Simulation summary

Pt4Bi7Sb (space group R3) by SCAN -> computed energy band gap 0.0 eV
ordered Sn0.5Ge0.5Te (space group #8) by LAK -> computed energy band gap 0.6 eV
(11-20)-oriented AlBAsSb surface (space group #160), 3.9 Å film by DFT-PBE -> computed energy band gap 1.3 eV
ordered Hg0.5Zn0.5O (space group #156) by r2SCAN+D4 -> computed energy band gap 0.0 eV